First-principles data

Task: estimate the LDA result for Cd₃MgTe₅Zn (Cm, no. 8) (+2% biaxial strain in the (001) plane).
Answer: hole mass (harmonic mean over directions) 0.169 m_e

Q: What does PBE give for AlN₆Sc₅ (C2/m, no. 12) (-0.5% uniaxial strain along [100])?
A: The lattice constant a is 9.895 Å, the lattice constant b is 4.486 Å, the lattice constant c is 6.293 Å, the density is 4.202 g/cm³, the mean distance to the nearest neighbour is 2.183 Å and the shortest distance from Sc to its first shell of neighbours is 2.201 Å.

Task: estimate the PBEsol result for AuCdSn8 (C222).
Answer: computed band gap 0.00 eV

Task: estimate the r2SCAN result for Al₃In₃P₂Sb₄ (P3m1, no. 156).
Answer: lattice constant a 4.353 Å, lattice constant c 21.26 Å, density 4.638 g/cm³, mean distance to the nearest neighbour 2.574 Å, shortest distance from Sb to its first shell of neighbours 2.667 Å and longest distance from Sb to its first shell of neighbours 2.836 Å